Simulation summary

At the GGA-PBE level, ZrTi2Nb2N5 in R3m, rhombohedral (+1.5% shear, axes [0001] and [1-100]) shows a mean distance to the closest neighbouring atom of 2.166 Å, a shortest Ti–neighbor distance in the first coordination shell of 2.126 Å and a longest Ti–neighbour distance in the first coordination sphere of 2.171 Å.
At the GGA-PBE level, Bi4O4SeTe in C2/m, monoclinic (+3% uniaxial deformation along [001], cell otherwise fixed) shows a computed Eg of 0.00 eV.
According to r²SCAN, CdSn2O3 in C2/m, monoclinic (+2.4% uniaxial deformation along [010], cell otherwise fixed) has a mean distance to the closest neighbouring atom of 2.172 Å, a shortest Sn–neighbor distance in the first coordination shell of 2.132 Å and a longest Sn–neighbour distance in the first coordination sphere of 2.231 Å.
At the GGA-PBE level, VAl3O6 in R3, rhombohedral ((0001) plane strained biaxially by +2%, remaining dimensions unchanged) (remark: doubtful) shows a strain energy of 11.81 meV atom⁻¹.
According to SevenNet-l3i5 (machine-learned potential), In2GaAlAs4 in Pm (-1.5% biaxial strain in the (100) plane) has a strain energy of 3.910 meV atom⁻¹ and a mean in-plane stress (negative in compression) of -1.595 GPa.
At the GGA-PBEsol level, TiCoCu2Al2 in Amm2 shows an electronic DOS in a window of about ±0.2 eV centered on the Fermi energy of 0.541 states/eV per atom.
At the SevenNet-l3i5 (machine-learned potential) level, TiSiC2 in P6_3mc, hexagonal (remark: without LO-TO splitting) shows a highest optical phonon frequency at Γ of 790 cm-1.
According to PET-OMAD-S (machine-learned potential), PbSiGe2 in P-4m2 (on the lattice of SnSiGe2) has an elastic constant C44 of 29.79 GPa.